{"formula": "Cu2O2Sr", "sg": "I4_1/amd", "xc": "a fit to the RPA's screening (on r2SCAN's bands)", "range-separation parameter of the model dielectric function [Å⁻¹]": 1.34}
{"formula": "AlGeTe", "sg": "R-3m", "xc": "a fit to the RPA's screening (on r2SCAN's bands)", "range-separation parameter of the model dielectric function [Å⁻¹]": 1.14}